Computed values

orthorhombic Ag2CdSiSe4 (Pmn2_1, #31) by PET-OMat-S (machine-learned potential) -> elastic Debye temperature 185.1 K